Simulation summary

[MS2] AuAlSe2 [P-4m2] (remark: doubtful: it includes the strain energy of another functional's geometry): heat of formation = -0.30 eV atom⁻¹
[PET-OMat-S (machine-learned potential)] MoPt8 [I4/mmm]: mean atomic volume = 15.5 Å³ per atom
[DFT-HSE06] Na2Li2SnO4 [C2/m]: calculated lowest direct bandgap = 3.867 eV
[DFT-PBEsol] Rb2TeO2F4 [I4/m], ε = -2.4% along [001], all other strain components zero (remark: without LO-TO splitting): top zone-centre optical mode = 809 cm⁻¹
[DFT-PBEsol] KPbSeI [R3m]: calculated energy gap = 2.03 eV
[r2SCAN+D4] CsH2As [C2]: mean atomic volume = 23.5 Å³ per atom
[MS-PBEl] Au2CrO2 [P-3m1]: mean atomic volume = 13.1 Å³ per atom
[DFT-r2SCAN] AgCu7 [Fm-3m]: resistivity ρ at 300 K = 2.2 uOhm cm
[TM] ordered Mg0.5Zn0.5GeAs2 [I-4], fixed MgZnSi2As4 cell: calculated energy gap = 0.80 eV
[DFT-r2SCAN] MoRuNiAl [F-43m], fixed TiRuNiAl cell: mean NN distance = 2.580 Å, mean distance between the molybdenum site and the 8 closest atoms = 2.580 Å
[DFT-HSE06] chalcopyrite CuInSe2: calculated lowest direct bandgap = 0.760 eV [observed: band gap 1.04 eV (298 K)]
[HSE06+D3] TeSe2 [C2], uniaxially strained by -1% along [010]: cell parameter a = 8.051 Å, b-axis lattice constant = 4.333 Å, c = 5.215 Å, volumetric mass density = 5.215 g/cc, mean NN distance = 2.442 Å, minimum first-shell distance around Se = 2.380 Å